First-principles data

Within DFT-PBEsol, Sr3Ti2GeO9 (P-3m1, No. 164) (remark: without LO-TO splitting) is found to have a highest zone-center phonon frequency of 816 cm⁻¹.